[PBEsol+DMFT at 600 K with a fixed double counting, paramagnetic] Se2 V3 in I4/mmm: paramagnet's gap by DMFT = 0.0 eV, mass enhancement by DMFT = 1.37, electronic heat capacity coefficient γ by DMFT, per formula unit = 10.9 mJ/(mol K²), instantaneous local moment by DMFT = 1.934 μB, lasting local moment by DMFT = 0.32 μB
[PBEsol+DMFT at 600 K with a fixed double counting, paramagnetic] C1 Ge1 Mn3 in Pm-3m: paramagnet's gap by DMFT = 0.0 eV, largest instantaneous local moment along one axis by DMFT = 3.03 μB, paramagnet's largest lasting local moment along one axis by DMFT = 2.58 μB
[PBEsol+DMFT at 600 K with a fixed double counting, paramagnetic] Ti4Sn in Imma: paramagnet's gap by DMFT = 0.0 eV, mass enhancement by DMFT = 1.39, electronic heat capacity coefficient γ by DMFT, per formula unit = 24.6 mJ/(mol K²), largest instantaneous local moment along one axis by DMFT = 1.73 μB, paramagnet's largest lasting local moment along one axis by DMFT = 0.48 μB
[r²SCAN+DMFT at 600 K with a fixed double counting, paramagnetic] Ge1 Mn8 in I4/mmm, double counting: fixed, bands: r2scan, kelvin: 600: paramagnet's gap by DMFT = 0.0 eV, paramagnet's largest lasting local moment along one axis by DMFT = 3.07 μB, largest instantaneous local moment along one axis by DMFT = 3.37 μB
[r²SCAN+DMFT at 600 K with a fixed double counting, paramagnetic] Al3 Fe2 in I4/mmm: paramagnet's gap by DMFT = 0.0 eV, mass enhancement by DMFT = 1.38, electronic heat capacity coefficient γ by DMFT, per formula unit = 10.0 mJ/(mol K²), largest instantaneous local moment along one axis by DMFT = 1.58 μB, lasting local moment by DMFT = 0.25 μB
[PBEsol+DMFT at 600 K with a fixed double counting, paramagnetic] nickel nitride (Ni3N) in Pm-3m: paramagnet's gap by DMFT = 0.0 eV, mass enhancement by DMFT = 2.17, electronic heat capacity coefficient γ by DMFT, per formula unit = 24.3 mJ/(mol K²), largest instantaneous local moment along one axis by DMFT = 1.09 μB, paramagnet's largest lasting local moment along one axis by DMFT = 0.36 μB [measured: Ni3N (P6322): band gap = 0 eV (metallic, no gap)]
[r²SCAN+DMFT at 600 K with a fixed double counting, paramagnetic] C2 Ta2 Ti1 in C2/c: paramagnet's gap by DMFT = 0.0 eV, mass enhancement by DMFT = 1.05, electronic heat capacity coefficient γ by DMFT, per formula unit = 6.2 mJ/(mol K²), instantaneous local moment by DMFT = 1.522 μB
[PBEsol+DMFT at 600 K with a fixed double counting, paramagnetic] Ge3 Nb2 Ti3 in P63/mcm: paramagnet's gap by DMFT = 0.0 eV, mass enhancement by DMFT = 1.21, electronic heat capacity coefficient γ by DMFT, per formula unit = 19.4 mJ/(mol K²), largest instantaneous local moment along one axis by DMFT = 1.72 μB, paramagnet's largest lasting local moment along one axis by DMFT = 0.19 μB
[r²SCAN+DMFT at 600 K with a fixed double counting, paramagnetic] LaMn2P2 in I4/mmm: paramagnet's gap by DMFT = 0.0 eV, largest instantaneous local moment along one axis by DMFT = 2.90 μB, lasting local moment by DMFT = 2.36 μB
[PBEsol+DMFT at 600 K with a fixed double counting, paramagnetic] Mn2AlC in P63/mmc: paramagnet's gap by DMFT = 0.0 eV, mass enhancement by DMFT = 3.88, electronic heat capacity coefficient γ by DMFT, per formula unit = 104.4 mJ/(mol K²), largest instantaneous local moment along one axis by DMFT = 2.39 μB, paramagnet's largest lasting local moment along one axis by DMFT = 1.54 μB
[PBEsol+DMFT at 600 K with no U on the anions, paramagnetic] Mn2O(PO4) in C2/c, double counting: following, bands: pbesol, kelvin: 600: paramagnet's gap by DMFT = 1.85 eV, paramagnet's largest lasting local moment along one axis by DMFT = 4.79 μB, largest instantaneous local moment along one axis by DMFT = 4.81 μB
[PBEsol+DMFT at 600 K with a fixed double counting, paramagnetic] Fe1 Sb2 Ti5 in I4/mcm: paramagnet's gap by DMFT = 0.0 eV, mass enhancement by DMFT = 1.40, electronic heat capacity coefficient γ by DMFT, per formula unit = 35.5 mJ/(mol K²), largest instantaneous local moment along one axis by DMFT = 1.95 μB, paramagnet's largest lasting local moment along one axis by DMFT = 0.70 μB
[PBEsol+DMFT at 600 K with a fixed double counting, paramagnetic] Co1 Fe3 Ga1 in Cm: paramagnet's gap by DMFT = 0.0 eV, largest instantaneous local moment along one axis by DMFT = 2.62 μB, paramagnet's largest lasting local moment along one axis by DMFT = 2.32 μB
[r²SCAN+DMFT at 600 K with a fixed double counting, paramagnetic] Au2 Pd1 Ti1 in Pmmn: paramagnet's gap by DMFT = 0.0 eV, mass enhancement by DMFT = 1.26, electronic heat capacity coefficient γ by DMFT, per formula unit = 6.4 mJ/(mol K²), instantaneous local moment by DMFT = 1.627 μB, lasting local moment by DMFT = 0.26 μB
[r²SCAN+DMFT at 600 K with a fixed double counting, paramagnetic] Mg1 Rh1 Ti1 in P4/nmm: paramagnet's gap by DMFT = 0.0 eV, mass enhancement by DMFT = 1.10, electronic heat capacity coefficient γ by DMFT, per formula unit = 4.3 mJ/(mol K²), largest instantaneous local moment along one axis by DMFT = 1.59 μB, paramagnet's largest lasting local moment along one axis by DMFT = 0.10 μB
[PBEsol+DMFT at 600 K with a fixed double counting, paramagnetic] La1 Ni1 P1 in P63/mmc: paramagnet's gap by DMFT = 0.0 eV, mass enhancement by DMFT = 1.11, electronic heat capacity coefficient γ by DMFT, per formula unit = 4.5 mJ/(mol K²), largest instantaneous local moment along one axis by DMFT = 0.99 μB, paramagnet's largest lasting local moment along one axis by DMFT = 0.00 μB